Task: estimate the GGA-PBE result for chalcopyrite AlCuS$_{2}$ (+2% uniaxial strain along [100], other dimensions held).
Answer: calculated band gap 1.56 eV
In the lab, unstrained AlCuS2 (I-42d) shows a band gap of 3.6 eV (direct).

Task: estimate the LDA result for Al$_{2}$BaO$_{6}$Ti (P4/mmm, no. 123).
Answer: calculated band gap 0.39 eV

Task: estimate the r²SCAN result for AlB2-type B$_{2}$Lu (-0.5% biaxial strain in the (0001) plane).
Answer: calculated band gap 0.00 eV

Q: What does r²SCAN give for SeTeZn$_{2}$ (R3m, no. 160) (-1% biaxial strain in the (0001) plane)?
A: The calculated band gap is 0.95 eV.
In experiments on unstrained ZnSe0.5Te0.5 (alloy, F-43m), the band gap is 2.3 eV.

Q: What does GGA-PBEsol give for BaBi$_{2}$CaGa$_{2}$ (P2/m, no. 10) (+1.2% uniaxial strain along [100])?
A: The calculated band gap is 0.00 eV.

Q: What does r²SCAN give for AsMg$_{3}$P (Cmme, no. 67)?
A: The calculated band gap is 0.82 eV.

Task: estimate the HSE06@PBE result for a sheet of In6Te3SeS2.
Answer: calculated band gap 2.06 eV

Q: What does B3LYP give for Al$_{2}$AsGa$_{2}$Sb$_{3}$ (R3m, no. 160)?
A: The calculated band gap is 1.31 eV.

Task: estimate the HSE06@PBE result for β-Ge$_{3}$N$_{4}$.
Answer: calculated band gap 3.63 eV

Task: estimate the LDA result for AlAs$_{2}$Ga (Pmn2$_{1}$, no. 31) (on the lattice of GaAlP2).
Answer: calculated band gap 1.21 eV

Task: estimate the HSE result for a sheet of W2Mo2S7Se (+0.5% biaxial strain in its plane).
Answer: calculated band gap 2.15 eV

Task: estimate the HSE06@PBE result for MgSe$_{2}$Zn (Cm, no. 8).
Answer: calculated band gap 2.96 eV